r2SCAN+rVV10 run on CoCl (cobalt monochloride) (Fm-3m) finished: formation enthalpy = -0.3 eV per atom
r2SCAN meta-GGA run on ZnTh2TiP2N8 (C2) finished: formation enthalpy = -1.2 eV per atom
r2SCAN meta-GGA run on CsTh2Se6 (Immm) finished: formation enthalpy = -1.7 eV per atom
r2SCAN meta-GGA run on CsAg3Te2 (P-3m1) finished: formation enthalpy = -0.4 eV per atom